Calculated properties

Crystal & Space group & Theory & Remark & Result \\
\hline
ordered Rb$_{0.5}$K$_{0.5}$NaSe & P4mm, #99 & PBEsol & - & heat of formation -1.08 eV/atom \\
CdGa$_4$Sb$_4$Se & R3m, #160 & BLYP+D3 & - & calculated bandgap energy 0.00 eV \\
Zr2N & I41/amd & mBEEF & - & density of states within about 0.2 eV of the Fermi energy 0.401 states/eV per atom \\
ordered PdNiGe$_{0.5}$Si$_{0.5}$ & P4mm, #99 & LDA & - & density of states within about 0.2 eV of the Fermi energy 0.159 states/eV per atom \\
AuCuSc$_2$ & Fm$\bar{3}$m, #225 & LDA (VWN) & - & calculated bandgap energy 0.00 eV \\
Li2ScTlS2Se2 & P1 & r2SCAN & - & CBM effective mass 0.68 m_e \\
CuPd2In3 & P-3m1 & r2SCAN & - & lowest zone-centre optic mode frequency (negative when imaginary) 57.54 cm⁻¹ \\
Mn4Al4Si3Ge & I4mm & HSE06 & doubtful & heat of formation -0.09 eV/atom \\
KGaGe & P63/mmc & SevenNet-0+D3(BJ) (machine-learned potential) & - & isotropic shear modulus μ (Hill approximation) 11.50 GPa; Hill-averaged Young's modulus 30.26 GPa; elastic constant C$_{11}$ 68.19 GPa; elastic constant C$_{12}$ 36.67 GPa; elastic constant C$_{13}$ 12.02 GPa; elastic constant C$_{33}$ 27.28 GPa \\
ZnZr3O & Pm-3m & r2SCAN+rVV10 & - & density of states within about 0.4 eV of the Fermi energy 0.890 states/eV per atom \\
Ag$_2$GeS$_3$TeZn & Cm, #8 & MACE-MPA-0+D3(BJ) (machine-learned potential) & - & bulk elastic modulus 57 GPa \\
HNaSZn & R$\bar{3}$m, #166 & r2SCAN & - & mass per unit volume 3.054 g cm⁻³; average nearest-neighbour interatomic distance 2.055 angstrom; a 3.776 angstrom; unit-cell parameter c 32.08 angstrom; mean bond length between the S site and its 3 nearest neighbours 2.361 angstrom \\